Calculated properties

* low-density SiO₂ glass, one Kr atom, at the bottleneck of one simulation cell, within a ring of 10 Si and 10 O, centered 2.87 Å from the nearest atom of the unperturbed glass, shortest contact Kr···O 3.01 Å: r2SCAN+rVV10 (remark: not checked against measurements; the glass is a bond-switching model) activation energy of permeability (peak of the lowest-barrier path across the glass, gas-phase reference) 0.02 eV, bottleneck energy of the easiest diffusion path through the glass, relative to the most stable site 0.30 eV, ZPE-corrected minus uncorrected permeation barrier 0.01 eV
* porous organosilicate glass (SiCOH) with a CH3:Si ratio of 2:3 (Si₂₇C₁₈O₄₅H₅₄ model), one H2 molecule, diffusion bottleneck in a single cell, its center 2.77 Å from the closest atom of the guest-free glass, closest contact d(H···H) = 2.72 Å: PBE0-D3(BJ) on r2SCAN+rVV10 geometries (remark: not checked against measurements; the glass is a bond-switching model; the top is approximate, as no saddle converged) activation energy of permeability (peak of the lowest-barrier path across the glass, gas-phase reference) -0.07 eV, bottleneck energy of the easiest diffusion path through the glass, relative to the most stable site 0.04 eV